First-principles data

* Zr4Pt2N (Fd-3m): r2SCAN number of electrons in occupied 4d states per Zr atom 2.9, normalized first moment of the occupied Zr 4d projected density of states about E_F -2.73 eV, number of electrons in occupied 5d states per Pt atom 8.8, normalized first moment of the occupied Pt 5d projected density of states about E_F -4.15 eV, number of electrons in occupied 2p states per N atom 4.1, normalized first moment of the occupied N 2p projected density of states about E_F -4.59 eV